DFT results

Task: estimate the r2SCAN+rVV10 result for the polar Pca2₁ phase of HfO₂ with 3.12 cat.% Sr and compensating vacancies on 1.56% of O sites ((001)-oriented film at +1% biaxial strain, single Hf₃₁SrO₆₃ special quasirandom structure, lowest unconstrained polarization-switching path found for 32 formula units) (remark: not checked against measurements).
Answer: polarization reversal barrier 32.8 meV per formula unit

Q: What does r2SCAN on r2SCAN+rVV10 geometries give for a C atom (bonded to 2 H and 2 C; one of 2 alike) of intact adsorbed trimethyl(pyrrolidino)silane on dehydrated a-SiO₂ surface carrying free OH groups (1.4 per nm²) alongside strained, exposed Si atoms (surface concentration Γ = 0.69 nm⁻²) (remark: one small patch, and a learned potential made the glass; the surface is metastable, as it has a lower form)?
A: The Q_Bader of C (ground state) is 0.03 e, the Bader charge on core-ionised C, counting the hole's positive charge is -1.08 e, the Bader electrons gained by the adsorbate upon core-hole creation (overestimates the charge transfer) is 0.07 and the initial-state C 1s CLS range over like atoms (max − min) is 0.27 eV.

Q: What does rev-vdW-DF2 on r2SCAN+rVV10 geometries give for single Rh atom on suspended graphene with a hexavacancy (one C6 ring missing) whose 6 rim atoms are each saturated with one F (remark: not checked against measurements; a trap on the path costs more to leave)?
A: The Eb for penetration through the sheet, from the landing site is 1.50 eV.

Q: What does r2SCAN meta-GGA give for P trapped at a vacancy in Mo (space group Im3̄m, No. 229) (P neighboring 14 Mo, incl. vacancy formation, μ_P from PH₃ with H₂ as product) (remark: not checked against measurements)?
A: The energy of solution ΔE_sol (ZPE not included) is 0.08 eV and the dissolution energy including zero-point vibrational energy is -0.13 eV.

Task: estimate the r2SCAN meta-GGA result for interstitial O at the Σ5 (310)[001] symmetric tilt grain boundary in IrAl with the CsCl structure (Γ = 1/0.85 atoms/nm²) (remark: not checked against measurements).
Answer: Rice-Wang strengthening energy per solute atom (positive = strengthening, negative = embrittling), solute left at its as-cleaved site -0.07 eV, Δ(2γ_int), solute left at its as-cleaved site -0.01 J m-2 and segregation energy to the free surface from an interstitial site in bulk IrAl, solute left where cleavage leaves it (negative if bound) -3.29 eV

Task: estimate the rev-vdW-DF2 result for MoO adspecies on the Si termination of tetragonal MoSi₂(112).
Answer: q_ads (Bader) -0.82 e, ΔΦ upon adsorption (1 adsorbate per 1.24 nm²) 0.07 eV and ω_max of the adsorbate (harmonic) 627 cm-1

Q: What does r2SCAN+rVV10 give for Br_Se point defect in suspended monolayer 1T-ZrSe₂ (remark: depends on the cell's size; not checked against measurements)?
A: The neutral formation energy referenced to solid Br and solid Se is -0.17 eV.

Task: estimate the LAK on r2SCAN geometries result for an O atom (bonded to 2 In, 1 Ga and 1 Zn; 3.58 Å from the defect) at interstitial H (charge -1; as a hydroxyl; nearest metals Zn at 2.6 Å, Ga at 2.6 Å, Ga at 2.7 Å, In at 3.3 Å and In at 3.3 Å) in amorphous In-Ga-Zn oxide (In:Ga:Zn = 1:3:2) (remark: such values missed their lab check; a learned potential made the glass; metals trap two of the electrons, and in HSE06 such forms are almost never as stable as charge +1).
Answer: C_Q (e²qQ/h) of ¹⁷O 2.04 MHz

Q: What does RPBE-D3//r2SCAN+rVV10 give for NiCp2 adsorbed on hydroxylated α-Al2O3(0001), with 15.3 bridging OH per nm² (coverage 0.73 per nm², intact) (remark: not checked against measurements)?
A: The adsorption energy E_ads (negative = exothermic) is -0.79 eV.

Q: What does optB88-vdW//r2SCAN+rVV10 give for the reaction Ru(tmm)(CO)3 → Ru(tmm)(CO)2* + CO (Ru(tmm)(CO)3 = tricarbonyl(trimethylenemethane)ruthenium) at a full inhibitor layer of bis(dimethylamino)dimethylsilane (bound by SiMe2(NMe2)2 + H* → SiC4H12N* + C2H7N; 2.3 per nm²) on hydroxylated monoclinic ZrO₂(1̄11) facet bearing 4.5 bridging OH groups per square nanometer (lateral cell area: 1.33 nm²) (remark: not checked against measurements; from a constrained structure, not a true saddle; the reference layer relaxed to a lower form)?
A: The saddle-point energy relative to the isolated reactants is 5.35 eV, the Ea from the adsorbed state is 5.85 eV and the transition-state destabilization by the inhibitor (positive if raised), inhibited minus uninhibited surface at their respective best sites is 4.72 eV.

Q: What does optB88-vdW//rev-vdW-DF2 give for the conversion of adsorbed CH₃CH₂C(O)CCHCHCH and adsorbed oxygen into adsorbed CH₃CH₂C(O)CCHCHC and adsorbed OH on Co(0001) (remark: the same calculation in rev-vdW-DF2 missed its lab check)?
A: The barrier height from the separately adsorbed reactants is 1.21 eV.

Q: What does r2SCAN-D4/SMD//B3LYP-D4 give for Si–Ge bond cleavage in Si(OH)₃-GeH₃ (a cluster model of SiGe) by HF in aqueous solution (explicit solvation by 3 further H2O, 1 mol dm⁻³ etchant, by an associative mechanism) (remark: this method missed its lab check; the change with temperature is unreliable; ωB97M-V's barriers for Ge and SiGe are far above those from measured etch rates)?
A: The per-bond log10 TST rate (rate in s⁻¹) for 1 M etchant at T = 80 °C is 4.3.

Task: estimate the DD-r2SCAN result for N on O's site in HfZrO4 (space group Pc) (an ordered alloy, in its lowest form at each charge) (remark: not checked against measurements).
Answer: defect relaxation volume in charge state +1 at EF = E_VBM 4.8 Å3, Ω_rel for q = +1 with EF at the conduction-band minimum 6.9 Å3, slope of defect formation energy vs. (001) biaxial tensile strain, charge state +1, Fermi level at VBM -49 meV/% and ∂E_form/∂ε for [100] uniaxial loading with free lateral relaxation, tensile strain positive, charge +1, Fermi energy at the VBM 24 meV/%

Q: What does rev-vdW-DF2 with spin-orbit coupling give for a stack of MoS2, WS2 and WS2 (bottom to top) in AbA BcB CaC stacking (stacking sequence read from the bottom up, capital letters denote anions, lattice-matched by strain) (remark: not checked against measurements)?
A: The theoretical Eg is 0.97 eV.

Q: What does RPBE give for ZnO (space group P63mc) (wurtzite structure, in tension along [0001], other stresses relaxed) (remark: the same calculation in r2SCAN missed its lab check)?
A: The tensile σ_ideal (first true-stress peak) is 17.3 GPa.

Task: estimate the LAK on r2SCAN geometries result for an O atom (bonded to 3 In; 3.25 Å from the defect) at an O vacancy (charge 0; the missing O was bonded to 4 In; nearest metals In at 1.8 Å, In at 2.0 Å, In at 2.6 Å, In at 3.0 Å and In at 3.7 Å) in amorphous In2O3 (remark: such values missed their lab check; a learned potential made the glass; it may ionize in a larger cell).
Answer: C_Q (e²qQ/h) of ¹⁷O 5.20 MHz

Task: estimate the PBEsol ΔSCF on r2SCAN+rVV10 geometries result for a Hf atom (in H2HfO2; bonded to 2 O, and to 2 O of the surface) of the adsorbed product of the step O-H* + O-Hf(OH)3* → (O)2Hf(OH)2* + H2O (earlier: HfCl4 binds at O-H and loses Cl as HCl, then H2O replaces the grafted group's Cl with OH, releasing HCl (three times)) on hydroxyl-covered monoclinic HfO₂(1̄11) with OH densities of 2.3 nm⁻² (terminal) and 2.3 nm⁻² (bridging) (surface concentration Γ = 0.76 nm⁻²) (remark: not checked against measurements; the product may have lower forms; less sure for a transition metal in a compound).
Answer: ΔEB(Hf 4f7/2) relative to Hf bound to 4 Cl in HfCl₄(g) -2.60 eV

Task: estimate the harmonic transition-state theory on optB88-vdW//rev-vdW-DF2 result for the reaction SiH3N(CH3)2* → SiH2N(CH3)2* + H* on Co/Si-terminated CoSi(100) precovered with 1.3 iPr-amd per nm² (1.56 nm² cell, iPr-amd: N,N'-diisopropylacetamidinate) (remark: the same calculation in rev-vdW-DF2 missed its lab check on clean surfaces' barriers; may be too fast, as any rise to the separated fragments isn't counted).
Answer: log10 of the reactive sticking probability at 300 °C, assuming no blocking by the layer 0.0

Q: What does r2SCAN+rVV10 give for the etch step (*Ge)2(*GeCl)SiCl + Cl(g) → (*Ge)2SiCl2 + *GeCl• (Cl• breaking the Si-Ge dimer bond, from the Si side; Ge in place of three of the site's Si neighbours) on (2×1)-reconstructed Si(100) carrying one Cl on every dimer atom (lateral cell area of 1.18 nm²) (remark: its electronic state is in doubt; other bonds change too; the etchant has already bound at the start; the saddle may be that of another motion; without the halogen atom's spin-orbit coupling)?
A: The difference in zero-point vibrational energy between the transition state and the separated reactants is 0.01 eV.

Q: What does detailed balance with unit sticking on rev-vdW-DF2 give for CH3OH adsorbed on Ru(0001) (remark: this method missed its lab check on binding energies)?
A: The log₁₀ of the desorption rate coefficient in s⁻¹ at 200 °C is 8.6, the log₁₀ of the desorption rate coefficient in s⁻¹ at 300 °C is 9.8 and the log₁₀ of the desorption rate coefficient in s⁻¹ at 400 °C is 10.7.

Task: estimate the r2SCAN on HSE06 geometries result for an Al atom occupying a Si lattice site neighboring a C vacancy in 4H-SiC (space group P6₃mc, No. 186) (4H polytype, charge 0, spin 1/2, on the hexagonal site of C and the quasi-cubic site of Si, about Cs symmetry, nucleus: C with 4 Si at 1.87 to 1.89 Å, 4.88 Å from the atom with the most spin, mean of 2 alike).
Answer: site spin magnetisation (Voronoi-cell integration) 0.030 electrons

Q: What does r2SCAN+rVV10 give for polar o-Hf₀.₅Zr₀.₅O₂ with 12.5% of the cations replaced by Te (no applied stress, random alloy modelled by one Hf₁₄Zr₁₄Te₄O₆₄ SQS, single-domain, axis convention: 1 the longest axis, 3 parallel to P on the fluorite-referenced branch) (remark: not checked against measurements)?
A: The stiffness tensor element c44 is 92 GPa, the stiffness tensor element c55 is 94 GPa and the stiffness tensor element c66 is 115 GPa.

Task: estimate the RPBE//r2SCAN+rVV10 result for the reaction HfCl4 → HfCl3* + Cl* (dissociative adsorption) on bare Cu(111) (0.88 nm² cell) (remark: r2SCAN+rVV10 missed its lab check on barriers).
Answer: activation barrier from the adsorbed state -0.04 eV, energy of the transition state above the separated reactants 0.82 eV, energy barrier of the reverse step 0.10 eV and overall energy barrier (largest rise from any state to a later one) 0.86 eV

Task: estimate the optB88-vdW//rev-vdW-DF2 result for HCO* → CH* + O* on Al/Rh-terminated RhAl(110) (remark: the same calculation in rev-vdW-DF2 missed its lab check).
Answer: forward barrier Ea,fwd, referenced to the adsorbed reactant 1.08 eV

Q: What does r2SCAN with spin–orbit coupling + Boltzmann transport give for L10 PtCd (remark: the same calculation in r2SCAN missed its lab check)?
A: The a-axis phonon-limited resistivity at 295 K is 5.10 micro-ohm cm, the phonon-limited electrical resistivity along c at 295 K is 3.13 micro-ohm cm and the phonon-limited electrical resistivity at 295 K, averaged over directions is 4.22 micro-ohm cm.

Task: estimate the r2SCAN+rVV10 result for polar orthorhombic (Pca21) HfO2 with Y on 12.5% of the cation sites, Ge on 6.25% of the cation sites and compensating vacancies on 3.12% of the O sites (stress-free, one quasi-random Hf26Y4Ge2O62 cell).
Answer: effective coordination number of oxygen 3.1 and average bond length lav of O 2.099 Å

Q: What does r2SCAN meta-GGA give for an O atom (neighbours Zn at 1.89 Å (which has 4 O), In at 2.05 Å (4 O), In at 2.08 Å (5 O); 3.48 Å from the defect) at interstitial H (charge -1; as H on metal; nearest metals Zn at 1.7 Å, In at 2.0 Å, Ga at 2.9 Å, Zn at 2.9 Å and Zn at 3.2 Å) in amorphous In-Ga-Zn-O (In:Ga:Zn = 3:1:2) (remark: not checked against measurements; a learned potential made the glass; usually not the lowest form at this charge; without the cell's charged background, about 0.2 eV higher per unit of positive charge; with the core hole its sign may differ)?
A: The initial-state chemical shift of the O 1s binding energy from its mean in the defect-free film is -0.11 eV and the initial-state oxygen 1s core-electron binding energy minus that of the same atom without the defect is 0.32 eV.

Q: What does r2SCAN meta-GGA give for the 11 O atoms (those within 4 Å of the defect) at an O vacancy (charge 0; the missing O was bonded to 4 In; nearest metals In at 2.1 Å, In at 2.2 Å, In at 2.6 Å, In at 2.7 Å and Zn at 3.3 Å) in non-crystalline In-Zn oxide of metal composition In:Zn = 5:1 (remark: not checked against measurements; a learned potential made the glass; the structure isn't a minimum in HSE06)?
A: The mean initial-state ΔEB(O 1s) relative to the same atoms with no defect is 0.00 eV.

Q: What does PBE0-D3(BJ) give for the gas-phase reaction MoCl3(NMe2)2 → MoCl3(NMe2) + NMe2?
A: The Mo-N bond distance to the departing ligand in the reactant complex is 1.888 Å, the total Mayer-Wiberg bond order to the leaving ligand is 1.20, the relaxed force constant of the bond that breaks is 212 N/m, the sum of Bader atomic charges over the leaving ligand in the reactant is -0.19 e and the bond snapping energy (electronic, unrelaxed fragments) is 311 kJ mol⁻¹.

Task: estimate the r2SCAN meta-GGA result for Be_Ta substitutional defect in amorphous TaN (averaged over sites) (remark: not checked against measurements; a learned potential made the glass).
Answer: E_sub (vs. bulk Be and bulk Ta) 0.69 eV

Q: What does r2SCAN meta-GGA give for O at the coincidence interface of Ir(111) with bcc Ta(110) (solute coverage 1 atom per 0.77 nm², 6:5 coincidence cell, 19.5° rotation, Ta strained 0.8% and -1.3%) (remark: not checked against measurements; an idealized interface, with no sites tried inside the Ta)?
A: The minimum segregation energy over all sites, relative to a substitutional site in bulk Ir (negative if bound) is -5.54 eV.

Q: What does r2SCAN on r2SCAN+rVV10 geometries give for the reaction Zr-O + H2O → Zr-OH + H-O of one molecule with one Zr-O bond in non-crystalline Zr₂Al₂O₇ (mean of representative bonds, n = 2) (remark: barely checked against measurements; a learned potential made the glass; probably about 0.2 eV too low, to judge by coupled cluster on molecules; the search is unsure in glasses with a metal; many such bonds gave no path; the molecule may have easier ways to react; at some sites the attacked bond doesn't fully break; a higher saddle may lie on the way; at some sites a higher saddle may lie on the way)?
A: The barrier height ΔE‡ relative to the infinitely separated molecule and glass is 2.27 eV.